DFT results

| Formula | Symmetry | System | Method | Wavenumber of the lowest-lying optical phonon at the Brillouin zone centre (negative if imaginary) [cm-1] |
|---|---|---|---|---|
| ordered Ga0.75Al0.25P0.5Sb0.5 | R3m | ε_[11-20] = -1.2%, uniaxial | r2SCAN | 42.65 |